DFT results

SiPb [I-4m2] by SevenNet-l3i5 (machine-learned potential) (remark: doubtful: the cell is unstable against strain in DFT) → K_0 51 GPa
Ta2TiW2C5 [C2/m] by PET-OMAD-S (machine-learned potential) → K_0 310 GPa
Pb3SnSTe3 [P4/mmm] by SevenNet-l3i5 (machine-learned potential) → K_0 39 GPa
LiAg2Sn [Fm-3m], on the lattice of LiPd2Sn by DFT-PBEsol → K_0 148 GPa
dhcp Mg [P63/mmc], started as P63/mmc by PET-OMat-S (machine-learned potential) → K_0 29 GPa [experiment: Mg (hcp, P63/mmc): bulk modulus = 35.6 GPa (298 K, annealed)]
Al4PAs2Sb [Pm] by DFT-PBE → K_0 65 GPa
K2CuPCl6 [Fm-3m] by rev-vdW-DF2 → K_0 38 GPa
In4PSb3 [P-4m2], on the lattice of In4AsSb3 by DFT-PBEsol → K_0 42 GPa
Hf2TiC2N [I4mm] by PET-MAD-S 1.6 (machine-learned potential) → K_0 219 GPa
Al (aluminum) by DFT (r2SCAN) → K_0 93 GPa [experiment: bulk modulus = 76 GPa (fcc, 298 K, from elastic constants)]
Pt (platinum) by SevenNet-l3i5 (machine-learned potential) → K_0 248 GPa [experiment: bulk modulus = 278 GPa (compressibility)]
WNbSi2 [Immm] by DFT-PBEsol → K_0 203 GPa
CdZnS2 [P3m1] by PET-OMAD-S (machine-learned potential) → K_0 66 GPa
In3NAs2 [I-4m2] by DFT-PBEsol → K_0 72 GPa
Fe3TeO6 [R3] by PET-OMat-S (machine-learned potential) → K_0 119 GPa
Sc2SSe2 [P-6m2] by MACE-MPA-0 (machine-learned potential) → K_0 56 GPa
TiNiTe4 [P2/m] by MACE-MPA-0 (machine-learned potential) → K_0 35 GPa
HfMo2Cr [P2/m] by SevenNet-0 (machine-learned potential) (remark: doubtful: it relaxed to a cell whose proportions differ from the given one's by over 8%) → K_0 172 GPa
Y3InO [Pm-3m] by DFT-PBEsol → K_0 90 GPa
MoTaN2 [P63/mmc] by MACE-MPA-0 (machine-learned potential) → K_0 423 GPa
NiIr [Fd-3m] by MACE-MPA-0 (machine-learned potential) → K_0 290 GPa
Nb4As3P [P1], P1 order with 50% unlike pairs by SevenNet-0 (machine-learned potential) → K_0 145 GPa
NbNiSi [F-43m] by optB88-vdW → K_0 175 GPa
HfZr3N4 [C2/m] by PET-OMat-S (machine-learned potential) → K_0 240 GPa
wurtzite lithium chloride by PET-OMat-S (machine-learned potential) → K_0 24 GPa [experiment: LiCl (rocksalt, Fm-3m): bulk modulus = 29.8 GPa (293 K)]
AuSbTe2 [P3m1] by SevenNet-0 (machine-learned potential) → K_0 36 GPa
Sc4Ga3PN8 [Pm] by PET-OMAD-S (machine-learned potential) → K_0 148 GPa
La2YAlO6 [Amm2] by MACE-MPA-0 (machine-learned potential) → K_0 130 GPa
GaAl5N6 [R32] by MACE-MPA-0+D3(BJ) (machine-learned potential) → K_0 227 GPa
GeSi5N8 [Pm] by DFT-PBE → K_0 223 GPa
HfSiC2 [P63mc] by PET-MAD-S 1.6 (machine-learned potential) → K_0 161 GPa
hexagonal diamond silicon [P63/mmc] by DFT-PBEsol → K_0 94 GPa [experiment: Si (Fd-3m): bulk modulus = 97.8 GPa (single crystal, 293 K, from single-crystal elastic constants)]